Q: What does CCSD(T)//ωB97X-D3(BJ) give for gaseous C2H3Cl (name: chloroethylene) (remark: not checked against measurements; the ion is at best metastable)?
A: The electron affinity (adiabatic, anion in loosely held pieces) is -0.11 eV.

Task: estimate the HSE06 on r2SCAN geometries result for an O atom (bonded to 3 In and 1 Zn; 2.66 Å from the defect) at an O vacancy (charge +2; the missing O was bonded to 2 In and 2 Zn; nearest metals Zn at 2.1 Å, In at 2.4 Å, In at 2.5 Å, Zn at 2.5 Å and In at 3.2 Å) in non-crystalline In–Ga–Zn oxide with [In]:[Ga]:[Zn] = 3:1:2 (remark: such values missed their lab check; a learned potential made the glass).
Answer: oxygen-17 quadrupolar coupling C_Q -3.40 MHz

Q: What does r2SCAN+rVV10//rev-vdW-DF2 give for the reaction Ru(EtCp)(dmpd)* + O* → Ru(CH3C(CH)CHC(CH2)CH3)(EtCp)* + OH* on Ru(0001) precovered with 5.0 O per nm² (1.59 nm² cell, dmpd: 2,4-dimethylpentadienyl) (remark: the same calculation in rev-vdW-DF2 missed its lab check on clean surfaces' barriers)?
A: The transition-state energy relative to the separately adsorbed reactants is 1.28 eV.

Task: estimate the r2SCAN result for a Ga atom (neighbours O at 1.87, 1.89, 1.91 and 1.94 Å; nearest metal Zn at 3.16 Å; 1.93 Å from the defect) at an O vacancy (charge +1; the missing O was bonded to 2 Ga and 2 Zn; nearest metals Ga at 1.8 Å, Ga at 1.9 Å, Zn at 2.5 Å, Zn at 2.7 Å and Zn at 3.3 Å) in non-crystalline In–Ga–Zn oxide with [In]:[Ga]:[Zn] = 1:1:4 (remark: not checked against measurements; a learned potential made the glass; it may ionize in a larger cell; this method's Ga and In couplings were 30 to 70% too small in two measured radicals; the isotropic part lacks core polarization; this form is never the stable one in HSE06).
Answer: isotropic component of the ⁶⁹Ga hyperfine coupling tensor 166 MHz, smallest-magnitude principal component of the ⁶⁹Ga HFC tensor 159 MHz, ⁶⁹Ga hyperfine principal value (intermediate in magnitude) 159 MHz and ⁶⁹Ga HFC tensor principal value of greatest magnitude 180 MHz